Computed values

Q: What does PBE give for substitutional scandium on the cerium site in CeLaTa2S2 [P4mm] (1 out of 4)?
A: The unit cell dimension a is 3.882 Å, the length of lattice vector c is 9.415 Å, the average nearest-neighbor distance at the 5-coordinate dopant site is 2.729 Å and the change in average atomic volume is -1.742 %.

Q: What does WC give for a (11-20) slab of NbVN2 [P3m1] (d_slab = 4.6 Å)?
A: The electron work function is 3.45 eV.

Q: What does revPBE give for a (001) slab of Fe4Ni [I4/mmm] (d_slab = 21.3 Å)?
A: The magnetization M is 2.31 μB per atom.

Task: estimate the r2SCAN+rVV10 result for a (100) slab of marcasite-type ruthenium diarsenide (d_slab = 13.6 Å) (remark: doubtful: it includes the strain energy of another functional's geometry).
Answer: surface energy γ 2.46 J/m2

Q: What does HSE06 give for a (10-10)-oriented film of cadmium(II) selenide (~8 Å thick, outermost Se replaced by Te)?
A: The calculated minimum direct band gap is 1.760 eV.

Task: estimate the SevenNet-0 (machine-learned potential) result for a (010) slab of ordered Hf0.5Ti0.5Si [P2_1/m] (d_slab = 5.6 Å).
Answer: surface energy γ 1.86 J/m2

Task: estimate the MACE-MPA-0 (machine-learned potential) result for neutral titanium on the silicon site in Ti3Co3GeSi2 [P31m] (vs. pure elements, 27 atoms/cell).
Answer: energy of formation 2.76 eV

Task: estimate the PBEsol result for NaAg2In3S6 [C2/m].
Answer: compression modulus 69 GPa